Calculations on ScCdInO4 [Imma] (-3% uniaxial strain along [100]) with MACE-MPA-0 (machine-learned potential) yield an average volume per atom of 13.8 Å³ per atom.
Calculations on TaNbO5 [Pm] (+2% uniaxial strain along [100]) with PET-MAD-S 1.6 (machine-learned potential) yield an average volume per atom of 13.9 Å³ per atom.
Calculations on TaVC2 [P4/mmm, tetragonal] with SevenNet-0 (machine-learned potential) yield an average volume per atom of 10.2 Å³ per atom.
Calculations on ScInAl2N4 [P1, triclinic] (P1 order with 56% unlike pairs) with PBE yield an average volume per atom of 12.7 Å³ per atom.